Calculations on the (010) face of AgMgN (Pnma, orthorhombic) (3.6 Å thick film) with RPBE yield a surface energy of 0.65 J/m2.
With DFT-LDA, we obtain for Al₆Tl₆Mg₁₇ (C2, monoclinic) a lattice constant a of 15.03 Å, a lattice constant b of 10.68 Å and a lattice constant c of 10.67 Å.
With r²SCAN+rVV10, we obtain for the (110) face of Heusler Co₂MnSi (5.9 Å thick film) (remark: doubtful: it includes the strain energy of another functional's geometry) a surface energy of 2.82 J/m2.
With r2SCAN meta-GGA, we obtain for a neutral vacancy on the aluminum sublattice (V(Al)) in α-Al₂O₃ (R-3c, rhombohedral) (calculated in a cell of 40 atoms) a net spin moment of the cell of 3 μB and a largest spin moment on one atom of 0.449 μB.